Calculated properties

Crystal	Space group	System	Functional	Result
orthorhombic Sc₃IrIn₂	Cmmm	193Ir Mössbauer spectrum	r2SCAN	isomeric shift of iridium referred to Ir metal 1.45 mm/s
monoclinic La₆CoIrSn₂	C2/m	193Ir Mössbauer spectrum	r2SCAN	isomeric shift of iridium referred to Ir metal 3.84 mm/s
hexagonal Cr₂Rh₃Ir₃	P-6m2	193Ir Mössbauer spectrum	r2SCAN	isomeric shift of iridium referred to Ir metal 0.84 mm/s
Sr8Rh3IrO16	I-4	193Ir Mössbauer spectrum	r2SCAN	isomeric shift of iridium referred to Ir metal -0.37 mm/s
tetragonal Fe₂IrSi	P4mm	193Ir Mössbauer spectrum	r2SCAN	isomeric shift of iridium referred to Ir metal -0.28 mm/s
tetragonal La₂Rh₃IrSb₄	P-4m2	193Ir Mössbauer spectrum	r2SCAN	isomeric shift of iridium referred to Ir metal -0.95 mm/s
tetragonal Sc₄IrZn₃	P4/mmm	193Ir Mössbauer spectrum	r2SCAN	isomeric shift of iridium referred to Ir metal 1.46 mm/s
cubic LaIr₄In	F-43m	193Ir Mössbauer spectrum	r2SCAN	isomeric shift of iridium referred to Ir metal 0.57 mm/s
hexagonal Ba₃LuRuIrO₉	P6₃mc	193Ir Mössbauer spectrum	r2SCAN	isomeric shift of iridium referred to Ir metal -0.65 mm/s
monoclinic V₈Cr₂Ir	C2/m	193Ir Mössbauer spectrum	r2SCAN	isomeric shift of iridium referred to Ir metal 2.29 mm/s
hexagonal Hf₆IrAl₂	P-62m	193Ir Mössbauer spectrum	r2SCAN	isomeric shift of iridium referred to Ir metal 2.49 mm/s
Y2NiIrGa4	Amm2	193Ir Mössbauer spectrum	r2SCAN	isomeric shift of iridium referred to Ir metal 0.46 mm/s
IrCu2Zn	I-4m2	193Ir Mössbauer spectrum	r2SCAN	isomeric shift of iridium referred to Ir metal -0.44 mm/s
cubic Ir₂FeGa	Fm-3m	193Ir Mössbauer spectrum	r2SCAN	isomeric shift of iridium referred to Ir metal -0.82 mm/s; nuclear quadrupole splitting of Ir 0.00 mm/s
Co4Ir	Imma	193Ir Mössbauer spectrum	r2SCAN	isomeric shift of iridium referred to Ir metal 0.49 mm/s
tetragonal Sc₄IrPd₃	P4/mmm	193Ir Mössbauer spectrum	r2SCAN	isomeric shift of iridium referred to Ir metal 1.33 mm/s